Computed values

We ran PBEsol on cubic Y2O3 (under biaxial strain of +2.4% in the (001) plane) (remark: doubtful) and found that its directional harmonic mean hole mass ⟨1/mh*⟩⁻¹ is 1.745 m_e.
We ran PBEsol on the magnesium cadmium tin phosphide MgCdSn2P4 (I-4, tetragonal) (under biaxial strain of +3% in the (001) plane) and found that its directional harmonic mean hole mass ⟨1/mh*⟩⁻¹ is 0.165 m_e, its ΔE vs. the undeformed cell is 9.736 meV/atom and its mean in-plane normal stress in the tension-positive convention is 2.054 GPa.